- alpha-quartz SiO₂, Al(Si)–As(Si) center, total spin moment of 1 μB in the -1 charge state and 0 μB in the -2 charge state: HISS (remark: one charge is never the lowest (negative U); the pair isn't bound at some charges; such values missed their lab check) vertical emission energy if radiative (electron capture at charge -1) 0.77 eV, vertical photoionization energy (electron release from charge -2) 4.55 eV, vertical emission energy if radiative (hole capture at charge -2) 4.42 eV, vertical photoionization energy (hole release from charge -1) 8.20 eV
- cubic NiSi₂ (Fm3̄m), C bound to the Ni vacancy, C adjacent to 4 Si: r2SCAN meta-GGA (remark: not checked against measurements) binding energy of interstitial C to the vacancy (positive if they attract, without zero-point energy) 1.58 eV, binding energy of interstitial C to the vacancy (positive if they attract, with zero-point energy) 1.58 eV